formula; space group; system; functional; remark; energy of substitution [eV]
Sn4Rh6La; P-6m2; indium substitutional on tin (9-fold site), 1 out of 12; GGA-PBEsol; -; 1.00
RhSr2BaO5; Immm; indium substitutional on rhodium, 1 out of 4; HSE; doubtful: it includes the strain energy of another functional's geometry; -0.70